[HSE] Nb6VPt [I4/mmm], (100) surface, 4.6 Å film: calculated energy band gap = 0.00 eV
[HSEsol] orthorhombic Bi2SSe2(100) surface [Pnma], 11.5 Å thick film: calculated energy band gap = 1.56 eV
[r²SCAN] hexagonal KBaSb [P63/mmc]: calculated energy band gap = 0.69 eV
[optB86b-vdW] triclinic Sn2HgBi2(100) surface [P-1], 8.8 Å thick film: calculated energy band gap = 0.00 eV
[GGA-PBEsol] Ti2ZnGe3, (110) surface slab, approximately 8 Å thick, indexed in the ordered unit cell, with Hf on the outermost Ti sites: calculated energy band gap = 0.00 eV
[HSE] monoclinic RbLiZnO2(100) surface [C2/m], 14.3 Å thick film: calculated energy band gap = 2.79 eV
[TM] tetragonal NbW2Si6 [I4/mmm]: calculated energy band gap = 0.00 eV
[GGA-PBEsol] monoclinic ordered Ag2Al0.5Ga0.5 [Pm]: calculated energy band gap = 0.00 eV